Calculated properties

Ga3Sc2AlN6 (space group P31m), (10-10) surface, 4.9 Å film | MACE-MPA-0 (machine-learned potential) | surface energy 1.4 J/m²